Task: estimate the r2SCAN+rVV10 result for the band of the Si-Si stretch of SiH bonded to Ge and two Si (mixed with the motion of the slab's own bonds; one mode per cell) at the reacting site after the step SiH2* → SiH* + H* (bridging neighbouring atoms of two dimers in one row (Si and Ge)) on otherwise clean Si(001)-2×1 (2.4 nm² cell) (remark: the product may have lower forms).
Answer: harmonic vibrational wavenumber ν̃ 486 cm^-1 and harmonic frequency of the deuterated isotopologue (D replacing H) 491 cm^-1

Task: estimate the r2SCAN result for C on Si's site next to F on O's site in α-quartz SiO2 (P3221) (charge 0, C1 symmetry, local vibrational mode: the 2nd highest of 4, mainly a stretch of Si-F, in a phonon gap) (remark: its lab check passed, but had no case like this).
Answer: ω$_{harm}$ 942 cm^-1 and harmonic frequency with one ²⁸Si atom 1.58 Å from the defect's F replaced by ³⁰Si 929 cm^-1